Simulation summary

AgCu2Al (P4mm, No. 99), neutral silver-on-copper antisite defect (8-fold site), 32-atom cell | r²SCAN+SOC | density of states within about 0.4 eV of the Fermi level: 0.252 states/eV per atom
L12 Fe3Ge, scandium incorporated on the iron sublattice, 1 in 24 | r²SCAN+rVV10 | density of states within about 0.4 eV of the Fermi level: 0.510 states/eV per atom | spin polarisation near the Fermi level: -7.44 % | net spin moment of the cell: 58.95 μB | largest spin moment on one atom: 2.799 μB
Mn3Ge (Pm-3m), (311) surface, 4.3 Å film | optPBE-vdW (remark: doubtful) | computed band gap: 0.0 eV; vs experimental value: bulk Mn3Ge (phase not stated): band gap 0 eV (a metal, no gap)
Zr3Ru4Ga (R-3m, No. 166), neutral gallium-on-ruthenium antisite defect (14-fold site), 32-atom cell | PBEsol | density of states within about 0.4 eV of the Fermi level: 0.346 states/eV per atom